{"formula": "cubic gallium mononitride", "case": "+2% biaxial strain in the (001) plane", "xc": "HSE06@PBE", "computed smallest direct gap [eV]": 2.759, "experiment": "unstrained GaN (zincblende, F-43m): band gap = 3.3 eV (0 K)"}
{"formula": "C5Si4Sn", "sg": "#119", "case": "+3% biaxial strain in the (100) plane, other dimensions held", "xc": "DFT-PBEsol", "computed smallest direct gap [eV]": 0.982}
{"formula": "zinc-blende AlP", "sg": "F-43m", "case": "+1% biaxial strain in the (111) plane", "xc": "HSE06@PBE", "computed smallest direct gap [eV]": 3.911, "experiment": "unstrained AlP (F-43m): smallest direct gap = 3.62 eV"}
{"formula": "MoSeTe", "case": "two-dimensional structure, +2.4% biaxial strain in its plane", "xc": "DFT-r2SCAN", "computed smallest direct gap [eV]": 1.129}
{"formula": "zinc telluride (ZnTe)", "sg": "#216", "xc": "GW (G0W0 from PBEsol)", "computed smallest direct gap [eV]": 1.938, "experiment": "band gap = 2.2 eV (approximate)"}
{"formula": "O6PbSn2Sr", "sg": "#123", "xc": "B3LYP", "computed smallest direct gap [eV]": 3.738}
{"formula": "AlN3ScY", "sg": "#156", "xc": "GW (G0W0 from PBE)", "computed smallest direct gap [eV]": 2.368}
{"formula": "thenardite-type silver(I) sulfate", "xc": "DFT-PBE", "computed smallest direct gap [eV]": 1.486}
{"formula": "CaScSe2Te2Y", "sg": "#10", "xc": "DFT-HSE06", "computed smallest direct gap [eV]": 1.353}
{"formula": "InSc3N4", "sg": "Pmm2", "case": "+3% biaxial strain in the (001) plane, other dimensions held", "xc": "DFT-HSE06", "computed smallest direct gap [eV]": 2.195}
{"formula": "LaLuCO", "sg": "R3m", "case": "+3% uniaxial strain along [0001], other dimensions held", "xc": "PW91", "computed smallest direct gap [eV]": 0.302}
{"formula": "pyrochlore cadmium pyroantimonate", "case": "+3% uniaxial strain along [001]", "xc": "HSE06@PBE", "computed smallest direct gap [eV]": 2.106}